Calculated properties

Calculations on Ge1 Mn3 Ta2 in R-3m, no. 166 with HSE06 yield a density of states within about 0.4 eV of the Fermi level of 0.373 states/eV per atom, a spin polarisation near the Fermi level of 2.43 % and a largest spin moment on one atom of 2.789 μB.
Calculations on B4 C4 Ca1 Sr1 in I422, no. 97 with RPA@r2SCAN yield an energy of formation of -0.39 eV per atom.
With HISS, we obtain for Au2 Cu1 Sn3 in P6_322, no. 182 a density of states within about 0.4 eV of the Fermi level of 0.293 states/eV per atom.
Calculations on Mg2RhSi in P63/mmc with HISS yield a density of states within about 0.2 eV of the Fermi level of 0.178 states/eV per atom.
With LDA, we obtain for Co2 Cr1 Fe1 in I-4m2, no. 119 (remark: doubtful) a density of states within about 0.2 eV of the Fermi level of 1.271 states/eV per atom, a mean Fermi velocity of 2.394 10⁵ m/s, a spin polarisation near the Fermi level of -12.39 % and a largest spin moment on one atom of 1.658 μB.
With r2SCAN, we obtain for the (100) surface of ZrIn3 in I4/mmm (10.6 Å film) a density of states within about 0.2 eV of the Fermi level of 0.681 states/eV per atom.
With r2SCAN+SOC, we obtain for Au1 Mo1 Zr2(110) in P4/mmm, no. 123 (4.8 Å thick film) (remark: doubtful) a density of states within about 0.2 eV of the Fermi level of 0.792 states/eV per atom.
With HSE06, we obtain for Ag1 Ba5 Zn4 in P4/mmm, no. 123 (remark: doubtful: it includes the strain energy of another functional's geometry) an energy of formation of -0.15 eV per atom.
Calculations on Gd substituting for Y in YSnSe2O in Cmme (1 in 6) with r2SCAN+D3(BJ) yield a density of states within about 0.4 eV of the Fermi level of 0.173 states/eV per atom, a spin polarisation near the Fermi level of 0.15 %, a net spin moment of the cell of 6.999 μB and a largest spin moment on one atom of 6.756 μB.
With PBEsol, we obtain for Au3 Cu1(0001) in P6_3/mmc, no. 194 (11.7 Å thick film) (remark: doubtful) a density of states within about 0.2 eV of the Fermi level of 0.321 states/eV per atom.
With r2SCAN, we obtain for a (11-20) film of NiSn (about 14 Å thick, with Sb for the outermost Sn) (remark: doubtful) a density of states within about 0.2 eV of the Fermi level of 0.601 states/eV per atom.
Calculations on As1 Rh1 S1 in P2_13, no. 198 with r2SCAN yield a volume of 16.3 Å³ per atom.
Calculations on a sheet of PtTe2 in P63mc (4 layers) with LDA yield a density of states within about 0.2 eV of the Fermi level of 0.335 states/eV per atom.
With r2SCAN, we obtain for Cu1 Ta5 W4(110) in P4/mmm, no. 123 (9.1 Å thick film) a density of states within about 0.2 eV of the Fermi level of 0.813 states/eV per atom.
Calculations on N3 Ti2 V1 in P2_1/m, no. 11 with PET-OMAD-S (machine-learned potential) yield a bulk modulus of 271 GPa.
With PBEsol, we obtain for Al1 Au1 S2 in R-3m, no. 166 a hole mass (harmonic mean over directions) of 0.603 m_e, a shear modulus (Hill average) of 30.72 GPa, a Young's modulus (Hill average) of 82.39 GPa, an elastic constant C11 of 113.8 GPa and an elastic constant C12 of 38.75 GPa.